DFT results

PBE+D3(BJ) gives HfSn3S8 (P2/m) (+1% biaxial strain parallel to (001), zero out-of-plane strain) a nearest-neighbor distance averaged over all atoms of 2.574 Å, a minimum first-shell coordination distance d_min of Sn of 2.574 Å and a maximum first-shell bond length around tin of 2.631 Å.

PBEsol gives AuAl (Pnma) (with the lattice vectors of AuGa) a nearest-neighbor distance averaged over all atoms of 2.607 Å and an average nearest-neighbor distance at the 8-coordinate Al site of 2.734 Å.

PBE predicts that MnNi2Ge2 (Cmcm) (sheared by +3.6% between the [010] and [100] axes) has a nearest-neighbor distance averaged over all atoms of 2.397 Å, a minimum first-shell coordination distance d_min of Ni of 2.339 Å and a maximum first-shell bond length around nickel of 2.769 Å.

PBE gives ZnTe (F-43m) (+1.6% uniaxial strain along [001], other dimensions held) a nearest-neighbor distance averaged over all atoms of 2.691 Å, a minimum first-shell coordination distance d_min of Te of 2.691 Å and a maximum first-shell bond length around tellurium of 2.691 Å.